Cd$_2$Ti$_4$N$_3$ (No. 164) by r2SCAN -> density 6.64 g/cm³, energy above competing phases 20 meV/atom, cohesive energy 5.28 eV/atom, states at Fermi level 0.55 per eV per atom
BeP (No. 136) by r2SCAN+rVV10 -> volume 14.3 Å³ per atom